Simulation summary

cubic YSn3Sb4 in Pm-3m
functional: r2SCAN+rVV10
remark: doubtful: it includes the strain energy of another functional's geometry
mixing energy relative to SnSb and YSb in the Fm-3m structure: 96.54 meV/atom